Crystal & Space group & System & Functional & Remark & Result \\
\hline
Ag$_{5}$Zn$_{2}$Ga$_{4}$ & #12 & - & LDA & - & electronic DOS in a window of about ±0.4 eV centered on the Fermi energy 0.286 states/eV per atom \\
Hg$_{3}$S$_{2}$F$_{2}$ & #199 & substitutional O impurity at the F site, 12.5% O & LDA+SOC & - & computed largest energy gap near the Fermi level 1.004 eV; computed E$_{LUMO}$ − E$_{HOMO}$ 0.000 eV \\
AlNbCN & #156 & - & PBEsol & - & electronic DOS in a window of about ±0.4 eV centered on the Fermi energy 0.480 states/eV per atom \\
InGaAlP$_{3}$ & #9 & - & r2SCAN & - & m$_{h}$* (harmonic average over directions) 0.270 m₀ \\
Pt2Ag & P-3m1 & (11-20) surface, 12.4 Å film & HSE06 & - & computed E$_{gap}$ 0.00 eV \\
AlBN$_{2}$ & #115 & (100) facet, 7.0 Å film & LAK & - & VBM depth below vacuum 5.75 eV \\
YSc5S6 & C2/m & (010) surface, 5.5 Å film & AM05 & - & vacuum work function 2.62 eV \\
Si3C2Sn & P3m1 & B substituting for C (site 2 of 4), 1 in 12 & PBEsol & - & electronic DOS in a window of about ±0.4 eV centered on the Fermi energy 0.078 states/eV per atom \\
Ba9Ga4 & I4/m & (101) surface, 10.4 Å film & r²SCAN+SOC & - & vacuum work function 2.26 eV \\
FeCo$_{2}$NiB$_{4}$ & #6 & substitutional C impurity at the B site (site 3 of 4), 1 in 16 & OFR2 & doubtful: it includes the strain energy of another functional's geometry & substitutional energy 2.12 eV \\
LaZnPO & #129 & (100) facet, 10.0 Å film & r²SCAN+rVV10 & - & VBM depth below vacuum 4.01 eV \\
Ge3Se2Te & P3m1 & P substituting for Se (site 2 of 2), 1 in 8 & rVV10 & - & computed largest energy gap near the Fermi level 0.286 eV; computed E$_{LUMO}$ − E$_{HOMO}$ 0.000 eV \\
Y2Pt5Si2 & P4/mmm & Ti substituting for Y (12-fold site), 1 in 8 & r2SCAN & - & substitutional energy 1.32 eV \\
barium nickel trioxide & #186 & substitutional Pb impurity at the Ni site, 1 in 6 & r2SCAN & - & computed largest energy gap near the Fermi level 1.647 eV; computed E$_{LUMO}$ − E$_{HOMO}$ 1.647 eV \\
Sn2PtS2Se4 & P3m1 & neutral Se vacancy (site 4 of 4), 36-atom cell, from the pure elements & SCAN+rVV10 & doubtful: it includes the strain energy of another functional's geometry & formation enthalpy 1.38 eV \\
Ba$_{2}$TlPCl$_{2}$ & #187 & (11$\bar{2}$0) facet, 6.7 Å film & LDA & - & VBM depth below vacuum 2.94 eV \\
Zr$_{4}$FeGa & #124 & (110) facet, 4.6 Å film & r2SCAN & - & vacuum work function 3.39 eV \\
CoNiCu$_{2}$ & #166 & (11$\bar{2}$0) facet, 7.4 Å film & MACE-MPA-0 (machine-learned potential) & - & E$_{surf}$ 2.01 J m⁻² \\
HfGeO4 & P-421m & - & HISS & - & computed E$_{gap}$ 5.46 eV \\
K$_{2}$H$_{4}$CdCr$_{2}$O$_{10}$ & #2 & - & RS-DDH & - & computed largest energy gap near the Fermi level 5.915 eV; computed E$_{LUMO}$ − E$_{HOMO}$ 5.915 eV \\
Hf$_{3}$Zr$_{3}$CoSb$_{2}$ & #189 & - & r2SCAN & - & cell length a 7.748 angstrom; c-axis length 3.609 angstrom \\
Na$_{3}$LiAu$_{4}$Br$_{8}$ & #166 & - & r2SCAN & - & ΔH$_{f}$ -1.01 eV per atom \\
Ag$_{2}$Cu$_{3}$ & #166 & (10$\bar{1}$1) facet, 9.4 Å film & MS-PBEl & - & vacuum work function 4.17 eV \\
HfTiMnRh & - & (110)-oriented film, about 9 Å thick, with Re for the outermost Mn & HISS & - & vacuum work function 4.71 eV \\